DFT results

Task: estimate the LAK ΔSCF on r2SCAN geometries result for a Ga atom (neighbours O at 1.81, 1.83 and 1.89 Å; H at 1.65 Å; nearest metal Zn at 3.04 Å; 1.65 Å from the defect) at an O vacancy holding one H (charge +1; as H on metal; the missing O was bonded to 2 In and 1 Ga; nearest metals Ga at 1.9 Å, In at 2.0 Å, In at 2.4 Å, Ga at 3.3 Å and Zn at 3.4 Å) in non-crystalline InGaZnO4 formed by cooling at 3 kelvin per picosecond (remark: not checked against measurements; a learned potential made the glass; without the cell's charged background, about 0.2 eV higher per unit of positive charge).
Answer: core-level Ga 2p binding-energy shift (relative to its element's mean in the defect-free film) 0.26 eV

Q: What does rev-vdW-DF2 give for chain-C6 adsorbed on Al/Sc-terminated Al3Sc(111) (chain-C6: a chain of bare carbon atoms) (remark: this method missed its lab check)?
A: The formation energy (against CH4(g) and H2(g)) is 10.13 eV.

Q: What does RPBE//rev-vdW-DF2 give for the (10-12) surface of WAl5 (P6322) (outer planes as cut: AlW/Al2/AlW/Al2 at depths of 0.0/0.5/1.0/1.5 Å) (remark: not checked against measurements)?
A: The work function is 4.2 eV.

Q: What does optB88-vdW//rev-vdW-DF2 give for MoO(HCl)NCl3_ads → MoONCl3_ads + HCl_ads on Mo2N(001) (β phase, Mo/N surface termination) (remark: the same calculation in rev-vdW-DF2 missed its lab check; only an estimate, as no saddle converged)?
A: The activation barrier from the adsorbed reactant is 0.24 eV.

Task: estimate the rev-vdW-DF2 result for W(CH3)5 on tetragonal WSi2(112) with Si termination.
Answer: net Bader charge on the adsorbate -1.05 e, work function change on adsorption (one adsorbate per 1.24 nm²) -0.29 eV and highest harmonic wavenumber of the adsorbate 3026 cm-1

Task: estimate the ωB97M-V//ωB97X-D3(BJ) result for the gas-phase dissociative ionization e⁻ + RuMeF2 → RuF2⁺ + CH3 + 2 e⁻ (remark: not checked against measurements).
Answer: thermochemical threshold energy at 0 K 12.27 eV

Q: What does r2SCAN+rVV10 give for the reaction C=C + HF → C(F)-CH of one molecule with one C=C bond in hydrogenated amorphous carbon (a-C:H) with 36% H (modelled as C96H54) (at one 1.34 Å bond picked for a low transition state, with the attacked C bonded to 3 C, and the double bond's other C to 1 H and 2 C at angles of 116° and 128° to the bond) (remark: the glass is a bond-switching model)?
A: The zero-point correction to the energy of the molecule beside the bond before it reacts (relative to the free gas and the empty glass) is 0.07 eV, the zero-point correction to the transition-state energy (relative to the free gas and the empty glass) is 0.00 eV and the zero-point correction to the reaction energy (from the free gas and the empty glass) is 0.15 eV.

Task: estimate the PBEsol (partly with r2SCAN force constants) + T-matrix and Boltzmann transport result for Zn on Cd's site in zinc-blende CdTe (F-43m) (neutral) (remark: the same calculation in r2SCAN missed its lab check; a lower structure may have been missed; this charge state may not be the stable one).
Answer: threshold defect concentration (lowering the lattice thermal conductivity at 300 K by 10%) 1.2e+20 cm⁻³

Q: What does r2SCAN ΔSCF on r2SCAN+rVV10 geometries give for an I atom (bonded to 3 Ir of the surface) of reacted HI (split into I (on Ir) and H (on Ir)) on clean Ir(111) (coverage = 0.98/nm2) (remark: its lab check passed, but had no case like this; other products may be lower)?
A: The core-level I 3d5/2 binding energy (from the Fermi level, calibrated to one measured line) is 619.92 eV.

Task: estimate the r²SCAN result for a complex of H at an interstitial site and Si substituting for Zr (H_{i}–Si_{Zr}) in monoclinic O2Zr (charge -1, atom: Si with 1 H at 1.40 Å and 3 O at 1.63 to 1.66 Å, part of the defect).
Answer: Bader charge of Si (ground state) 3.03 e

Task: estimate the r2SCAN ΔSCF result for a Hf atom (bonded to 7 O at 2.04 to 2.40 Å; 3.0 Å into the orthorhombic Hf0.5Zr0.5O2 from the electrode's outer plane that the polarization points away from) in a stack of orthorhombic Hf0.5Zr0.5O2 between W(001) electrodes with 6.0 more O per nm² (remark: atoms' shifts narrowly missed their lab check; one small model of the interface; the stack has a lower, rebuilt form; the shift's zero is unsure by a few tenths of an eV; the frozen core made Hf's shifts 21% too large in test molecules).
Answer: core-level Hf 4f binding-energy shift (relative to the mean line 3 to 5.5 Å from the metal in the orthorhombic Hf0.5Zr0.5O2) -0.21 eV

Task: estimate the TASK result for substitutional W on an Ga site with added H near the amorphous Al2O3/amorphous InGa3Zn2O8 interface (0.6 Å into the a-InGa3Zn2O8 from interface 1) (remark: one site in one model; one charge is only metastable; the glass itself may hold the carrier; the passivant doesn't stay bonded at the defect; includes a wider rearrangement of the stack; an unsure charge correction; the same calculation in HSE06 missed its lab check).
Answer: transition level above valence band of amorphous InGa3Zn2O8 (+4/+1) 2.87 eV

Task: estimate the transition-state theory on RPBE with PBEsol's prefactor result for a single Rh adatom at an A step (with a square microfacet), with Ru in every second site of its edge, of Rh(111) (remark: the same calculation in r2SCAN+rVV10 missed its lab check on barriers; the slab's magnetism may be an artefact; the added element's arrangement is assumed).
Answer: rate per path of hopping along the step's foot (25 °C) 0.049 s⁻¹, rate per path of hopping along the step's foot (100 °C) 31 s⁻¹, rate per path of hopping along the step's foot (250 °C) 50000 s⁻¹ and rate per path of hopping along the step's foot (400 °C) 3e+06 s⁻¹

Task: estimate the r2SCAN-D4//ωB97X-D3(BJ) result for the gas-phase dissociative electron attachment e⁻ + InMe2(NMe2) → InMe(NMe2)⁻ + CH3 (remark: not checked against measurements).
Answer: thermochemical threshold energy at 0 K 0.89 eV

Q: What does DFT-LDA give for polar orthorhombic (Pca21) Hf0.5Zr0.5O2 with Ge on 3.12% of the cation sites (stress-free, single Zr16Hf15GeO64 special quasirandom structure, collective polarization reversal through the nonpolar tetragonal intermediate) (remark: the same calculation in r2SCAN+rVV10 missed its lab check; real films switch at far lower fields)?
A: The intrinsic coercive field from the path's steepest slope (forward) is 12.2 MV/cm and the intrinsic coercive field from the path's steepest slope (backward) is 11.6 MV/cm.

Q: What does HSE06 ΔSCF on r2SCAN+rVV10 geometries give for a C atom (bonded to 3 H and Al; one of 3 alike) of intact adsorbed AlMe3 on (0001)-oriented α-Al2O3 with its surface hydroxylated to 15.3 bridging OH per nm² (coverage = 0.73/nm2) (remark: not checked against measurements)?
A: The core-level C 1s binding-energy shift (relative to C bonded to 3 H and Al in gaseous AlMe3) is -1.84 eV.

Q: What does GGA-PBEsol give for polar orthorhombic (Pca21) HfO2 with Sc on 6.25% of the cation sites and compensating vacancies on 1.56% of the O sites ((111) layer strained biaxially by +3%, random alloy modelled by a single Hf30Sc2O63 SQS, no domain walls, long axis as 1 and polarization direction as 3, fluorite taken as the nonpolar reference) (remark: not checked against measurements; functionals disagree widely)?
A: The piezoelectric constant d33,f of a clamped film (along its normal) is 2.09 pm/V.

Task: estimate the transition-state theory on r2SCAN+rVV10 result for the reaction [C4H10N]* + MoCl5 → Cl* + [C4H10N]MoCl4 at a full inhibitor layer of butylamine (bound by BuNH2 → C4H10N* + ½ H2; 6.1 per nm²) on clean W(110) (lateral cell area 1.48 nm², under 10 Pa of gas) (remark: not checked against measurements; each molecule is taken to wait as the bound ion; from a constrained structure, not a true saddle; the top may be a constrained point on the way into the layer; with estimated vibrations).
Answer: log10 of the reaction probability per collision (400 °C) -5.9

Task: estimate the r2SCAN+rVV10 result for HF on a free-standing MoSe2 monolayer (intact molecule, surface coverage 0.66 nm^-2).
Answer: net Bader charge on the adsorbate -0.04 e and vacuum level shift on adsorption 0.35 eV

Q: What does RPBE//rev-vdW-DF2 give for MoF on Mo(111) (remark: the same calculation in rev-vdW-DF2 missed its lab check)?
A: The formation energy (against Mo(s), HF(g) and H2(g)) is -1.38 eV.

Task: estimate the r2SCAN on r2SCAN+rVV10 geometries result for Gd substituting for Hf paired with an O vacancy at the 180° domain wall on (010) in polar orthorhombic (Pca2₁) HfO2 (Pbca-like wall with tetragonal mode reversed and polar layers in registry, q = +1, defect pair at (0, 0, 0) and (0.25, -0.25, 0.25) in the nonpolar parent cell, 3-fold coordinated O site, one pair per 53 Å² of wall, wall motion with O passing through the cation plane) (remark: not checked against measurements; uncorrected for its images' field, which can attract the wall).
Answer: barrier for the wall to step through the defect (easier direction) 0.952 eV, barrier for the wall to step through the defect (harder direction) 1.075 eV, highest overall climb for the wall to pass the defect (easier direction) 1.032 eV and highest overall climb for the wall to pass the defect (harder direction) 1.075 eV

Q: What does PBEsol on r2SCAN geometries give for Mg on Al's site in TiAl3 (I4/mmm) (the lowest of the inequivalent sites) (remark: not checked against measurements)?
A: The solution energy (against bulk Mg and bulk Al) is 1.02 eV.

Q: What does DD-RSH-CAM give for Mo at an interstitial site (Mo_{i}) in zinc-blende TeZn (remark: a lower state may be missing; spin-orbit coupling matters here, and is left out; less sure for a partly filled d or f shell; this method missed its lab check)?
A: The transition level above valence band (+2/+1) is 1.04 eV, the transition level below conduction band (+2/+1) is 1.77 eV, the transition level above valence band (+1/0) is 1.71 eV and the transition level below conduction band (+1/0) is 1.10 eV.

Q: What does r²SCAN give for a complex of an O vacancy defect and Al substituting for Zr (Vac_{O}–Al_{Zr}) in HfO4Zr (Pc) (ordered alloy, lowest-energy configuration for each charge state) (remark: not checked against measurements)?
A: The relaxation volume (charge 0) is -7.6 Å³.